First-principles data

1. InGaZnO4 (IGZO) (P2/m), Se replacing O (Se_O), ordered cation arrangement, at the O site with 1 Ga and 3 In nearest neighbours, mean distance 2.15 Å, net magnetization 0 μB in charge state +6 and 1 μB in charge state +5, metastable structure in charge state +6: DD-r²SCAN (remark: it has rearranged away from the named sites; the same atoms are lower as another defect; a lower electronic state was found; one charge is never the lowest (negative U); an unsure charge correction; one vibration describes it poorly; such values missed their lab check) Huang–Rhys S of the final charge state +6 after a vertical transition at the geometry of charge state +5 59, effective phonon energy ħΩ in charge state +6, along the +6/+5 configuration coordinate 46 meV, effective phonon energy ħΩ in charge state +5, along the +6/+5 configuration coordinate 25 meV
2. ZrO2:Sc,F (P21/c monoclinic) with 6.25% cation-site Sc and 3.12% anion-site F, zero stress, one Zr30Sc2O62F2 special quasirandom structure (SQS): DFT-LDA (remark: not checked against measurements) relative energy with respect to the ferroelectric Pca2_1 phase -38.1 meV per formula unit
3. the reaction AlHI2* → AlHI* + I* on Al-terminated θ-CuAl2(001): rev-vdW-DF2 aluminum-iodine distance in the activated complex (bond being broken) 3.39 Å, magnitude of the imaginary vibrational wavenumber at the saddle point, slab kept rigid 28 1/cm, net Bader charge on the adsorbate in the activated complex -1.32 e, ZPE correction to E_a,fwd -0.01 eV
4. reaction RuH2(PF3)4(g) → Ru(s) + 4 PF3(g) + H2(g): ωB97M-V with measured sublimation enthalpies (remark: this method missed its lab check) 298 K reaction enthalpy 1.90 eV
5. amorphous In-Ga-Zn oxide (In:Ga:Zn = 2:1:2), O atom (neighbours Ga at 1.91 Å (which has 5 O), Zn at 1.92 Å (4 O), In at 2.06 Å (5 O); 2.33 Å from the defect) at interstitial H (charge 0; as H on metal; nearest metals Zn at 1.7 Å, Zn at 1.8 Å, In at 2.9 Å, In at 3.3 Å and In at 3.5 Å): r2SCAN meta-GGA (remark: a learned potential made the glass; the structure isn't a minimum in HSE06; this form is never the stable one in HSE06) ¹⁷O Fermi contact term -49.1 MHz, smallest-magnitude principal component of the oxygen-17 hyperfine interaction -27.5 MHz, principal ¹⁷O HFCC (middle in magnitude) -27.9 MHz, ¹⁷O hyperfine principal value (largest in magnitude) -92.1 MHz
6. polar orthorhombic (Pca21) ZrO2 with Ca on 3.12% of the cation sites and Ta on 6.25% of the cation sites, stress-free, one quasi-random Zr29Ta2CaO64 cell, uniform polarization reversal with oxygen crossing the cation planes, through Pbcm: r2SCAN meta-GGA (remark: the same calculation in r2SCAN+rVV10 missed its lab check; real films switch at far lower fields) intrinsic coercive field from the maximum slope of the switching path, forward 15.2 MV/cm, theoretical intrinsic coercivity from the steepest slope of the polarization-reversal path, backward 15.4 MV/cm
7. bare Co(0001), ordered monolayer of the carboxylic acid C12H24O2 (R-COOH → RCOO* + ½ H2, R = undecyl), 4.76 molecules per nm², 1 per cell: r²SCAN+rVV10 on rev-vdW-DF2 geometries (remark: not checked against measurements) energy of reaction per attached molecule starting from the unfunctionalised substrate and the gas (negative if downhill) -1.96 eV, substrate workfunction (WF) before SAM deposition 5.12 eV
8. bare NiSi(010), in the setting Pnma, whose b is the shortest axis, surface Ni atom (bonded to 5 Si, and to Ga of the adsorbate; 0.1 Å below the adsorbate-free surface's top heavy atom) beside intact adsorbed GaEt3, coverage 0.89 per nm²: r²SCAN on r²SCAN+rVV10 geometries (remark: the thin slab distorts; the surface is metastable, as it has a lower form; partly dissociated, with a bond stretched by over 18%; at best metastable, as a reacted form is lower) ground-state QTAIM charge of Ni -0.41 e, final-state partial charge on Ni from Bader analysis, including the charge of the core hole -0.04 e
9. gas-phase dissociative ionization e⁻ + SiCl2(NHMe2) → SiCl2 + HNMe2⁺ + 2 e⁻: CCSD(T)//ωB97X-D3(BJ) (remark: not checked against measurements) E_th (thermochemical, 0 K) 9.51 eV
10. polar orthorhombic (Pca21) ZrO2 with Mg on 3.12% of the cation sites and compensating vacancies on 1.56% of the O sites, (111) film at +2% biaxial strain, one quasi-random Zr31MgO63 cell, uniform polarization reversal through the tetragonal structure: HSE06 on r²SCAN+rVV10 geometries (remark: not checked against measurements) ferroelectric switching barrier 19.8 meV per formula unit
11. HfHCl* → HfCl* + H* on Hf/N-terminated HfN(100): harmonic transition-state theory on rev-vdW-DF2 (remark: this method missed its lab check on barriers) log10 k_fwd (s⁻¹) at 200 °C -1.3, log10 k_fwd (s⁻¹) at 300 °C 1.3, log10 k_fwd (s⁻¹) at 400 °C 3.1
12. missing O atom with F added, near the boundary of amorphous SiO2 on amorphous InGaZnO4, d_int = 1.6 Å (in a-SiO2, from interface #1): r2SCAN meta-GGA (remark: one site in one model; includes a wider rearrangement of the stack; not checked against measurements) reaction energy of passivation with F2 as the atomic reservoir, E_F at midgap of amorphous InGaZnO4 (negative if exothermic) -3.89 eV, defect passivation energy using HF precursor, 1/2 H2 released, mid-gap Fermi level of amorphous InGaZnO4 (negative = energy released) -1.07 eV
13. Mo3Si (trimolybdenum silicide) (Pm-3n), Ni replacing Si (Ni_Si): RPBE + defect scattering theory (remark: not checked against measurements) dilute-limit defect resistivity per at.% 11.6 μΩ cm per at.%
14. ZB indium phosphide, Ge replacing P (Ge_P), in the q = -1 charge state: r2SCAN meta-GGA (remark: such values missed their lab check, which had only other elements; one k-point can split like atoms by about 0.3 eV) initial-state In 3d core-level shift (CLS) in binding energy vs. pristine bulk, mean over 4 atoms 2.6 Å from the defect centre -0.63 eV, initial-state P 2p core-level shift (CLS) in binding energy vs. pristine bulk, mean over 12 atoms 4.2 Å from the defect centre -0.28 eV
15. Y-doped monoclinic Hf0.5Zr0.5O2 (P21/c) with Y on 6.25% of cation sites and charge-compensating vacancies on 1.56% of O sites, ε_xx = ε_yy = -1% referred to the polar phase's (001) plane, this phase's own lowest-energy orientation, one SQS realization, Hf15Zr15Y2O63: r²SCAN+rVV10 ρ 7.883 g cm⁻³, effective frequency of the polar phonons 356 1/cm
16. a-Al2O3 with a surface OH coverage of 7.2 per nm², MoOF4 adsorbed on a full inhibitor layer of acetic acid (bound by AcOH + OH* → C2H3O2* + H2O; 5.4 per nm²), less one molecule per cell,, slab cell with a surface area of 1.11 nm²: transition-state theory on optB88-vdW//r²SCAN+rVV10 (remark: not checked against measurements; a better pose may have been missed; one patch of a glass that a learned potential made; the reference layer relaxed to a lower form; the slab has a lower form; with estimated vibrations) Arrhenius activation energy for molecular desorption (400 °C) 1.00 eV, 250 °C rate constant for desorption as the intact molecule, as log10(k/s⁻¹) 8.4, 400 °C rate constant for desorption as the intact molecule, as log10(k/s⁻¹) 10.5, 550 °C rate constant for desorption as the intact molecule, as log10(k/s⁻¹) 11.9
17. pristine Cu(100), reaction HfCl4 → HfCl3* + Cl* at a full inhibitor layer of aniline (bound by aniline → C6H6N* + ½ H2; 3.9 per nm²), less one molecule per cell,, slab cell with a surface area of 1.01 nm²: r²SCAN+rVV10 Bader net atomic charge of the reacting Cu at the saddle point 0.08 e, Bader net atomic charge of the reacting Hf at the saddle point 2.41 e, Bader net atomic charge of the reacting Cl at the saddle point -0.64 e
18. interstitial Al in amorphous Nb2O5, in charge state +3, mean value across supercells: DD-PBE0 on r²SCAN geometries (remark: not checked against measurements; a learned potential made the glass) migration barrier over 10 Å from the lowest-energy site 2.06 eV
19. F atom transfer from adsorbed TaF5 to the Si-terminated TaSi2(10-12) surface, leaving TaF4*: RPBE//rev-vdW-DF2 (remark: the barrier may be too low, as DFT didn't follow the whole path) activation barrier relative to the adsorbed reactant 0.64 eV, energy of the activated complex relative to the reactant in the gas phase 0.70 eV
20. aqueous conversion of [Ce(HO2)2(OH)(H2O)4] (roughly square antiprismatic, doublet, ligand bound by 2 O and 1 OH, protonated at O and coordinated O) to [Ce(HO2)2(OH)(H2O)2] (pentagonal bipyramidal, doublet, ligand bound by 2 O and 2 OH, protonated at coordinated O ×2), balanced by liquid water; ligand, in any protonation state: peroxide: LC-ωPBE-D3(BJ)/SMD//B3LYP-D4 with no outer waters (remark: not checked against measurements) standard Gibbs energy difference (products − reactants) at 25 °C -32.5 kJ/mol
21. zircon-type hafnium silicate, Ge replacing Hf (Ge_Hf), minimum-energy configuration at every charge state: DD-r²SCAN (remark: not checked against measurements) trace of the relaxation volume tensor for q = +1, E_F at the VBM -7.6 Å^3, relaxation volume for q = +1, E_F at the CBM -3.7 Å^3
22. wurtzite AlN with Ca on 4.17% of the cation sites and O on 4.17% of the anion sites, stress-free, one quasi-random Al46Ca2N46O2 cell, single domain: r²SCAN+rVV10 (remark: not checked against measurements) C11 379 GPa, C12 140 GPa, C13 110 GPa, C33 348 GPa, C44 114 GPa
23. ordered Hf0.5Zr0.5O2 (P-1), Au replacing Hf (Au_Hf), ordered alloy: r2SCAN meta-GGA nearest-neighbor Au-O distance (charge state -2) 2.06 Å, off-centre displacement of the Au atom at charge -2 0.70 Å, nearest-neighbor Au-O distance (charge state -3) 1.99 Å, off-centre displacement of the Au atom at charge -3 1.23 Å
24. platinum-electrode stack, Pt(111)/a-HfO2/Pt(111), with one oxygen vacancy, in the a-HfO2 dielectric, 3.7 Å from the terminating plane of the electrode at interface 2, first shell of 4 Hf, density per area 9.9×10¹³ cm⁻²: r2SCAN meta-GGA (remark: one site in one model; includes another atom's leaving its site) number of electrons the electrode gains from the defect, from Bader analysis 0.75, shortest Hf–Hf interatomic distance across the vacancy 3.83 Å
25. bare NiAl(110), F atom (bonded to Ti) of intact adsorbed TiF4, coverage 1.08 per nm²: PBEsol ΔSCF on r²SCAN+rVV10 geometries (remark: its lab check passed, but had no case like this) binding energy of the F 1s photoemission line (zero at the Fermi level, calibrated using one measured line) 684.30 eV
26. one N atom on free-standing pristine monolayer 1H-MoS2, at the transition state for passing through: HSE06-D3(BJ) on r²SCAN+rVV10 geometries (remark: bonds of the sheet break open) total m_spin 1 Bohr magnetons, calculated Γ-point energy gap E_g in a supercell with 81 sheet atoms 1.43 eV
27. α-quartz silica, Fe replacing Si (Fe_Si), charge -1, spin 5/2, about C2 symmetry, nucleus: O with 1 Si at 1.58 Å and 1 Fe at 1.84 Å, 1.84 Å from the atom with the most spin, mean of 2 alike: HSE06 hybrid DFT ¹⁷O isotropic hyperfine coupling constant -15.6 MHz, ¹⁷O dipolar hyperfine coupling T (A∥ = a_iso + 2T) -1.91 MHz, ¹⁷O NQCC -3.33 MHz, EFG asymmetry parameter η 0.42, N↑ − N↓ in the atom's Voronoi cell 0.164 electrons, integrated s spin density inside the atomic PAW sphere 0.009 electrons
28. a-In–Ga–Zn–O with cation ratio In:Ga:Zn = 5:1:6, Zn atom (bonded to 4 O; 3.19 Å from the defect) (the lower in shift of 2 such) at an O vacancy holding two H (charge 0; as two H on metals; the missing O was bonded to 2 In and 1 Ga; nearest metals Ga at 1.8 Å, In at 2.1 Å, Zn at 3.0 Å, In at 3.2 Å and Zn at 3.4 Å): r2SCAN meta-GGA (remark: not checked against measurements; a learned potential made the glass; includes a lasting rearrangement of the glass; with the core hole its sign may differ) initial-state chemical shift of the Zn 1s binding energy from its mean in the defect-free film 0.03 eV, change in the atom's initial-state Zn 1s binding energy on introducing the defect 0.03 eV
29. near-interfacial H_i defect in the Al2O3-on-4H-SiC(0001) structure, 4.8 Å into the 4H-SiC from interface 2, the C face, (000-1), of 4H-SiC against Al2O3, bonded to 1 C + 1 Si at charge +1, bonded to 3 Si at charge -1: TASK (remark: one site in one model; shallow levels aren't counted) equilibrium charge state for E_F = E_VBM of 4H-SiC 1 e, stable charge state for E_F at the 4H-SiC conduction band minimum -1 e
30. diamond cubic silicon, Mg substitutional (Mg_Si), growth conditions chosen to minimise the dopant's formation energy, chemical potentials of -0.31 eV (Mg) and 0 eV (Si) referenced to the elements: r²SCAN with HSE06 band edges (remark: not checked against measurements) defect formation energy at the valence band maximum (q = -1) 3.65 eV, defect formation energy at the valence band maximum (q = -2) 4.68 eV
31. the gas-phase abstraction MoO2Br2 + CH3 → MoO2Br + CH3Br: ωB97M-V//ωB97X-D3(BJ) Eckart transmission coefficient for the highest-energy transition state at 100 °C 1.2, Eckart transmission coefficient for the highest-energy transition state at 200 °C 1.1, Eckart transmission coefficient for the highest-energy transition state at 300 °C 1.1, Eckart transmission coefficient for the highest-energy transition state at 400 °C 1.1
32. the reaction Ti(CH3CH(CH3)O)2* → Ti(CH3CH(CH3)O)(CH3C(CH3)O)* + H* on Si-terminated C54-TiSi2(111): rev-vdW-DF2 (remark: the barrier may be too low, as DFT didn't follow the whole path) carbon-hydrogen distance in the activated complex (bond being broken) 1.92 Å, magnitude of the imaginary vibrational wavenumber at the saddle point, slab kept rigid 343 1/cm, net Bader charge on the adsorbate in the activated complex 0.43 e, ZPE correction to E_a,fwd -0.22 eV